Computed values

We ran r²SCAN on orthorhombic CaLaGaGe in #38 and found that its unscreened Drude plasma energy is 2.31 eV, its lowest of the three principal unscreened plasma energies is 2.09 eV, its position of the lowest plasmon resonance is 13.10 eV, its fraction of incident sunlight absorbed by an opaque specimen is 53 %, its light transmittance τ$_{v}$ of a 10 nm layer is 28 % and its hyperbolic window width is 0.00 eV.
We ran r²SCAN on monoclinic Zr$_{6}$Pd$_{5}$Au in #12 and found that its unscreened Drude plasma energy is 4.30 eV, its lowest of the three principal unscreened plasma energies is 2.85 eV, its position of the lowest plasmon resonance is 12.36 eV, its −Re(ε)/Im(ε) at a wavelength of 633 nm is 0.65, its fraction of incident sunlight absorbed by an opaque specimen is 36 % and its light transmittance τ$_{v}$ of a 10 nm layer is 37 %.
We ran r²SCAN on monoclinic Sr$_{2}$Ir$_{2}$Ga in #15 and found that its unscreened Drude plasma energy is 2.66 eV, its lowest of the three principal unscreened plasma energies is 2.22 eV, its position of the lowest plasmon resonance is 11.94 eV, its fraction of incident sunlight absorbed by an opaque specimen is 53 %, its light transmittance τ$_{v}$ of a 10 nm layer is 29 % and its hyperbolic window width is 0.00 eV.
When cubic NbRe in #221 is calculated with r²SCAN, the unscreened Drude plasma energy is 5.41 eV, the position of the lowest plasmon resonance is 14.90 eV, the −Re(ε)/Im(ε) at a wavelength of 633 nm is 0.08, the fraction of incident sunlight absorbed by an opaque specimen is 39 %, the light transmittance τ$_{v}$ of a 10 nm layer is 17 % and the ⟨ε$_{2}$^inter⟩ (800–2500 nm) is 36.
When rhombohedral TiTaC$_{2}$ in #166 is calculated with r²SCAN, the unscreened Drude plasma energy is 6.34 eV, the lowest of the three principal unscreened plasma energies is 6.29 eV, the position of the lowest plasmon resonance is 23.38 eV, the fraction of incident sunlight absorbed by an opaque specimen is 47 %, the light transmittance τ$_{v}$ of a 10 nm layer is 47 % and the hyperbolic window width is 0.00 eV.
When monoclinic Zr$_{2}$CuAs in #11 is calculated with r²SCAN, the unscreened Drude plasma energy is 3.58 eV, the lowest of the three principal unscreened plasma energies is 2.39 eV, the position of the lowest plasmon resonance is 17.33 eV, the fraction of incident sunlight absorbed by an opaque specimen is 52 %, the light transmittance τ$_{v}$ of a 10 nm layer is 30 % and the hyperbolic window width is 0.00 eV.
When tetragonal MnFe$_{2}$Zn in #123 is calculated with r²SCAN, the unscreened Drude plasma energy is 5.98 eV, the lowest of the three principal unscreened plasma energies is 5.67 eV, the position of the lowest plasmon resonance is 13.49 eV, the −Re(ε)/Im(ε) at a wavelength of 633 nm is 0.27, the fraction of incident sunlight absorbed by an opaque specimen is 37 % and the light transmittance τ$_{v}$ of a 10 nm layer is 27 %.
When La2GaAl2 in C2/m is calculated with r²SCAN, the unscreened Drude plasma energy is 2.38 eV, the lowest of the three principal unscreened plasma energies is 2.17 eV, the position of the lowest plasmon resonance is 12.42 eV, the fraction of incident sunlight absorbed by an opaque specimen is 46 %, the light transmittance τ$_{v}$ of a 10 nm layer is 24 % and the hyperbolic window width is 0.00 eV.